DFT results

orthorhombic intermetallic Tb3Ir3Ga8 (Immm) / r²SCAN / 450 nm reflectance 48 % / 550 nm reflectance 51 % / 633 nm reflectance 50 % / 650 nm reflectance 50 %
monoclinic intermetallic Sr3Ir4Zn2 (C2/m) / r²SCAN / mean atomic volume 22.7 Å³ per atom
orthorhombic GdPtGe2 (gadolinium platinum germanide) (Immm) / r²SCAN / number of electrons in occupied 4s states per Ge atom 1.4 / occupied Ge 4s band center relative to the Fermi level -9.15 eV / number of electrons in occupied 4p states per Ge atom 2.8 / occupied Ge 4p band center relative to the Fermi level -3.64 eV
rhombohedral In4SnS8 (indium tin sulfide) (R3m) / r2SCAN shifted to the HSE06 gap / static refractive index n(0) 2.54 / high-frequency dielectric constant 6.46 / index of refraction at 589 nm 2.75 / birefringence Δn at long wavelengths 0.022 / double refraction for 589 nm light 0.022 / direct absorption onset at α = 1 μm⁻¹ 2.16 eV
hexagonal intermetallic Mg3Ni2PdIn3 (P-62m) / r²SCAN / width of the hyperbolic region 0.00 eV / average interband ε₂ between 800 and 2500 nm 45
monoclinic K2Hg2Br5 (potassium mercury bromide) (C2/m) / r2SCAN+rVV10 / ε_2^inter(3 eV) 1.0 / ε_2^inter(5 eV) 1.2
tetragonal Pt4B (platinum boride) (P4/nmm) / r²SCAN / zz component of the B electric-field-gradient tensor in its principal axis system 0.13 ×10²¹ V/m² / B-site field-gradient asymmetry parameter 0.00 / magnitude of the B quadrupole coupling constant 0.130 MHz / highest zero-field quadrupole resonance frequency of the B nuclei 0.065 MHz
triclinic C15H15F3N4O2 (P-1) / r2SCAN + spin-orbit coupling / spin-orbit-induced spin splitting in the valence band 0.00 meV / valence-band linear Rashba/Dresselhaus spin-splitting coefficient 0.00 eV Å / CB spin splitting 0.00 meV / SOC-induced spin-splitting parameter α (conduction band) 0.00 eV Å